First-principles data

compound & functional & remark & binding energy at the most stable site, relative to the free atom (positive = bound) [eV] & energy relative to an adatom on the pristine sheet at its deepest site [eV] \\
\hline
single Sb adatom on suspended single-layer 1H-MoS$_{2}$ in which one vertical S pair is replaced by O & rev-vdW-DF2 on r2SCAN+rVV10 geometries & the same calculation in r2SCAN+rVV10 missed its lab check & 0.42 & 0.08 \\
one Nb atom on free-standing graphene with a divacancy whose 4 rim atoms are each terminated by one H & HSE06+rVV10 on r2SCAN+rVV10 geometries & the same calculation in r2SCAN+rVV10 missed its lab check; a lower state that displaces an atom of the sheet isn't counted & 3.02 & -1.82 \\